Computed values

| formula | case | functional | remark | result |
|---|---|---|---|---|
| hydrogen-passivated silicon (110) surface | neutral Sb atom on Si's site, in-plane supercell area of 1.25 nm² | HSE06-D3(BJ)//r2SCAN+rVV10 | its electronic state is in doubt; its k-points omit Γ, so the gap may be too wide | calculated gap of the thin slab with its surface states (with Sb in the third atomic layer) 0.13 eV; highest occupied level of the slab (with Sb in the third atomic layer, relative to vacuum) -3.43 eV; lowest unoccupied level of the slab (with Sb in the third atomic layer, relative to vacuum) -3.30 eV; calculated gap of the thin slab with its surface states (with Sb in the fourth atomic layer) 0.13 eV; highest occupied level of the slab (with Sb in the fourth atomic layer, relative to vacuum) -3.50 eV; lowest unoccupied level of the slab (with Sb in the fourth atomic layer, relative to vacuum) -3.37 eV |
| In-Ga-Zn oxide (amorphous, 1:3:2 metal atomic ratio) | In atom (bonded to 6 O at 2.04 to 2.48 Å), no defects, quench #1 | r2SCAN | such values missed their lab check, which had only other elements; a learned potential made the glass | quadrupole coupling C_Q of ¹¹⁵In 337 MHz; field-gradient asymmetry η 0.58 |